At the DFT (PBEsol) level, orthorhombic In3 Sc2 Zn3 (Pmmm, orthorhombic) shows an energy of formation of -0.34 eV/atom.
According to DFT-LDA, Bi substituting for Ge in GeSi6C (Amm2) (1 in 4) has a density of states within about 0.4 eV of the Fermi level of 0.139 states/eV per atom.